Simulation summary

compound; space group; system; theory; remark; result
wurtzite gallium nitride; P6₃mc; Pt on the Ga site, charge 0, spin 3/2, about C3v symmetry, nucleus: Ga with 4 N at 1.94 to 1.96 Å, 5.21 Å from the atom with the most spin; DD-PBE0 on HSE06 geometries; -; "⁶⁹Ga nuclear quadrupole coupling eQV_zz/h 3.36 MHz; integrated spin magnetization in the atom's Voronoi volume 0.002 electrons"
elementary step SiCl₂N(CH₃)₂* + * → N(CH₃)₂* + SiCl₂* on Si-terminated TaSi₂(101̄2); -; -; rev-vdW-DF2; the barrier may be far too high, as the path may not begin at the reactant's lowest pose; "d_TS(N-Si), breaking bond 2.78 Å; imaginary frequency of the transition state (magnitude, rigid slab) 126 cm⁻¹; q_Bader(ads) at the TS -0.97 e; zero-point energy correction to the forward activation energy -0.06 eV"
gas-phase reaction PH2(NEt2) → PH2(NHEt) + C2H4; -; -; CCSD(T)//PBE0-D3(BJ); not checked against measurements; reaction enthalpy change, ΔH_rxn (298 K) 70.4 kJ mol⁻¹
gas-phase ion-pair formation e⁻ + Al(OMe)3 → Al(OMe)2⁺ + OCH3⁻ + e⁻; -; -; CCSD(T)//ωB97X-D3(BJ); not checked against measurements; thermodynamic threshold (T = 0 K) 10.23 eV
chlorinated (1̄11)-oriented slab of monoclinic HfO₂ with 9.2 × 10¹⁴ chlorine atoms per cm²; -; reaction Hf* + 4 Cl* + 3 Hacac(g) → Hf vacancy + HfCl(acac)3(g) + 3 HCl(g) at a top Hf atom (originally bonded to 4 O and 3 Cl), 1.31 nm² supercell; r2SCAN+rVV10; "this method missed its lab check on which materials etch; includes the strain of a crowded layer; may include a rearrangement of the surface"; overall reaction energy, normalized per atom removed 0.61 eV
monoclinic InAl₇N₈; Cm; P interstitial, alloy with ordered site occupancies; r2SCAN with HSE06 band edges; "a lower state may be missing; the host's gap may be too narrow"; "(+1/0) donor level above the valence band 2.27 eV; (+1/0) donor level below the conduction band 2.26 eV; (0/−1) acceptor level above the valence band 3.31 eV; (0/−1) acceptor level below the conduction band 1.22 eV"
amorphous In-Zn-O with In:Zn = 1:5; -; "In atom (with a share of the trapped electrons; neighbours O at 2.10, 2.14, 2.17 and 2.18 Å; nearest metal Zn at 2.79 Å; 4.47 Å from the defect) at interstitial H (charge -1; as a hydroxyl; nearest metals Zn at 2.3 Å, Zn at 2.3 Å, In at 2.5 Å, Zn at 2.6 Å and Zn at 2.6 Å)"; HSE06 on r2SCAN geometries; "such values missed their lab check, which had only other elements; a learned potential made the glass; it may ionize in a larger cell; metals trap two of the electrons, and in HSE06 such forms are almost never as stable as charge +1; includes a lasting rearrangement of the glass; the sign means little, as η is near 1"; "C_Q(¹¹⁵In) 128 MHz; quadrupolar asymmetry parameter η_Q 0.79"
Cu (111), bare; -; tricarbonyl(1,3-cyclohexadiene)ruthenium adsorbed, surface cell area 0.88 nm²; r2SCAN+rVV10; a lower, reacted state exists; "Δμ_z of the cell on adsorption, with z along the outward normal and positive meaning positive end outward 0.62 e Å; adsorption-induced change in work function, ΔW -1.26 eV; ZPE correction to E_ads -0.04 eV; ΔS_ads (harmonic, 250 °C, 1 bar) -201 J/(mol K)"
zinc-blende GeSi; -; Mn on the Ge site; DFT-r2SCAN; -; "net atomic charge of Mn from Bader analysis, defect charge state +1 0.41 e; net atomic charge of Mn from Bader analysis, defect charge state 0 0.45 e; net atomic charge of Mn from Bader analysis, defect charge state -1 0.47 e; net atomic charge of Mn from Bader analysis, defect charge state -2 0.49 e"
diamond cubic silicon; Fd3̄m; B-Cr pair (B_{Si}–Crᵢ), charge 0, spin 5/2, about C3v symmetry, nucleus: B with 4 Si at 2.07 to 2.17 Å and 1 Cr at 2.25 Å, part of the defect, 2.25 Å from the atom with the most spin; DFT-HSE06; in a test radical the isotropic part was over 25% off the all-electron value; "isotropic ¹¹B hyperfine coupling constant -6.34 MHz; b(¹¹B) (A∥ = a + 2b) 0.93 MHz"
wurtzite-type AlN containing Hf at 6.25% of cation sites and charge-balancing cation vacancies at 2.08% of cation sites; -; (0001) film, 0% biaxial strain, one Al₄₄Hf₃N₄₈ SQS; DFT-r2SCAN; not checked against measurements; "clamped static relative permittivity perpendicular to the c axis 8.27; ε_33^S (static) 10.02"
gaseous FeCl2(CO)2⁻; -; anion of: dicarbonyldichloroiron; ωB97M-V//ωB97X-D3(BJ); -; lowest-energy spin multiplicity 4
monoclinic zirconia; P2₁/c; N-H pair (N_{O}–Hᵢ), charge -1, spin 1/2, on the O site with 3 Zr at a mean 2.09 Å, about C1 symmetry, nucleus: Zr with 7 O at 2.03 to 2.30 Å, 3.97 Å from the atom with the most spin; PBEsol on HSE06 geometries; "hardly checked against measurements for such a metal; this charge is never the stable one; the orbital term is left out, and may be large; the isotropic part lacks core polarization"; Zr-91 spin-dipolar hyperfine constant A_dip (A∥ = A_iso + 2A_dip) 1.26 MHz
As on In's site in free-standing monolayer InSe; -; -; DFT-HSE06; such values missed their lab check; "(0/−1) acceptor level above the valence band 2.31 eV; (0/−1) acceptor level below the conduction band -0.04 eV; defect level ε(0/-1) with respect to the vacuum level -4.12 eV; (−1/−2) double acceptor level above the valence band 2.69 eV; (−1/−2) double acceptor level below the conduction band -0.42 eV; defect level ε(-1/-2) with respect to the vacuum level -3.75 eV"
Cl elimination from cyclo[CH(SiCl₃)CHCHCHCH]* to give cyclo[CH(SiCl₂)CHCHCHCH]* + Cl* on the Si-terminated (011) face of RhSi in the MnP structure (b < a < c); -; -; r2SCAN+rVV10//rev-vdW-DF2; not checked against measurements; reaction energy for separately adsorbed reactants and products -1.73 eV
gas-phase dissociative ionization e⁻ + ZrCl4(OMe2) → ZrCl4 + Me2O⁺ + 2 e⁻; -; -; PBE0-D3(BJ)//ωB97X-D3(BJ); not checked against measurements; thermodynamic threshold (T = 0 K) 10.26 eV
β-gallium oxide; C2/m; N interstitial, charge -1, at a 3-fold site of O, Cs symmetry, local vibrational mode: the only one, mainly a stretch of O-N; RPBE at r2SCAN's lattice; its lab check passed, but had no case like this; harmonic vibrational frequency 1020 cm⁻¹
zinc-blende aluminum arsenide; -; Ru on the Al site; DD-RSH-CAM; "less sure for a partly filled d or f shell; a charge may not be stable"; "(−1/−2) double acceptor level above the valence band 2.04 eV; (−1/−2) double acceptor level below the conduction band 0.19 eV"
Al(C2H5)3 adsorbed on Al-terminated RuAl(100); -; -; rev-vdW-DF2; -; "minimum Al-Al bond length between adsorbate and surface 2.59 Å; d(Al_ads–Ru_surf), shortest 2.63 Å; d(C_ads–Al_surf), shortest 2.26 Å; length of the longest Al-C bond within the adsorbed species 2.20 Å; longest C–C bond in the adsorbed species 1.54 Å"
palladium(111); -; -; r2SCAN+rVV10; the slab's magnetism may be an artefact; work function 5.29 eV
clean β-Si₃N₄(0001) surface; -; "surface N atom (bonded to 2 Si, and to Al of the adsorbate; 0.4 Å below the adsorbate-free surface's top heavy atom; one of 3 alike) beside reacted AlMe3 (split into Al (on N) and 3 × CH3 (on Si)), 0.67 nm⁻² coverage"; PBEsol ΔSCF on r2SCAN+rVV10 geometries; "its lab check passed, but had no case like this; the surface is metastable, as it has a lower form; other products may be lower"; "N 1s BE (vs. E_vac of the adsorbate-free surface, one-point calibration to experiment) 402.69 eV; nitrogen 1s core-electron binding energy shift (ΔCEBE) from the same level in the substrate -0.12 eV"
rhombohedral indium gallium zinc oxide (ZnInGaO₄); R3m; Ba on the Ga site; DFT-HSE06; -; "Ba–O nearest-neighbour bond length for charge 0 2.31 Å; off-centre displacement of the Ba atom at charge 0 0.10 Å; Ba–O nearest-neighbour bond length for charge -1 2.35 Å; off-centre displacement of the Ba atom at charge -1 0.36 Å"
bare W(110) facet; -; reaction H2O → OH* + H* (dissociative adsorption), 1.13 nm² supercell; r2SCAN+rVV10; -; "R(H-O) in the transition-state geometry, bond broken 1.17 Å; lower bound on ν‡ (imaginary mode, absolute value) 1141 cm⁻¹"
clean Ru(0001) surface after uptake of 5.3 H atoms/nm²; -; removal of one surface atom as Ru(g), 0.76 nm² supercell; RPBE//r2SCAN+rVV10; "not checked against measurements; an upper bound"; ΔE_rem (minimum over sites found, any ligands supplied by the surface) 7.20 eV
N3≡Ga• dangling bond near the Al₂O₃/Al₀.₂₅Ga₀.₇₅N(0001) interface; -; 0.9 Å into the Al0.25Ga0.75N from interface 1, the Ga face, (0001), of Al0.25Ga0.75N against Al2O3, total charge 0, reaction: Ga• + HF → Ga-F + H; DFT-HSE06; "one path at one site in one model; the released atom ends up bonded, not free; not checked against measurements"; "ΔE_TS vs. DB⁰ + HF(g) 1.35 eV; final-state energy, E_FS, with the bare neutral dangling bond and HF in the gas phase as the energy zero 0.75 eV; reaction energy referenced to isolated reactants, with the products fully separated 0.49 eV"
reaction GeHCl₂⁺(g) → GeHCl⁺(g) + Cl(g); -; -; ωB97M-V//ωB97X-D3(BJ); not checked against measurements; dissociation energy at 0 K 3.73 eV
reaction Mo(N(CH3)2)4* → Mo(N(CH3)2)3* + N(CH3)2* on Mo(110) precovered with 9.1 NH per nm²; -; supercell area of 1.75 nm²; harmonic transition-state theory on r2SCAN+rVV10//rev-vdW-DF2; "the same calculation in rev-vdW-DF2 missed its lab check on clean surfaces' barriers; the barrier may be too high, as the path starts above the reactants' lowest state; the layer rearranges into a higher form than its reference, and a lower one may exist; may be too fast, as any rise to the separated fragments isn't counted"; log10 of the unblocked reaction probability per gas-surface encounter at 300 °C (no blocking by the layer) -1.3
reaction [Pd(OH)₂(H₂O)₂](aq) ⇌ [Pd(OH)₃(H₂O)]⁻(aq) + H⁺(aq); -; -; ωB97M-V/SMD//B3LYP-D4 with 12 explicit outer waters; "this method missed its lab check; the method's mean absolute error on like measurements is 1.6 log units"; "pKa (25 °C) 8.2; standard molar Gibbs energy of reaction at 25 °C 46.7 kJ mol⁻¹"
asymmetric 22.6° grain boundary (13 -11 3)/(7 13 -9) (Σ13) in fluorite CoSi2; -; -; DFT-PBEsol; not checked against measurements; grain-boundary energy γ_GB 1.01 J/m2
a stack of MoS2, WS2 and WS2 (bottom to top) in AbA BaB AbA stacking; -; sites lettered from the bottom, anions in capitals, strained to a common lattice; r2SCAN+rVV10; not checked against measurements; calculated bandgap energy 1.08 eV
substitutional N at the O site in a-InGaZnO with In:Ga:Zn = 3:1:2; -; O site coordinated by one Ga (1.85 Å), two Zn (2.02, 2.05 Å) and one In (2.11 Å) in the pristine host; DFT-r2SCAN; "a learned potential made the glass; not checked against measurements, and a related check on crystals missed; a single hole may be bound too weakly; one site in one model"; "(0/−1) acceptor level below the conduction band 0.37 eV; (0/−1) acceptor level above the valence band 0.70 eV"
osbornite (titanium nitride); -; Zn-vacancy pair (Zn_{Ti}–v_{Ti}), in the lowest-energy configuration along its migration path; RPBE; "a rival form or path lies close; not checked against measurements"; "lowest principal elastic dipole moment (positive sign: defect expands the lattice) -5.1 eV; intermediate principal elastic dipole component (sign convention: positive = expansive) -2.3 eV; maximum eigenvalue of the elastic dipole tensor P_ij (positive = expansive) -2.3 eV"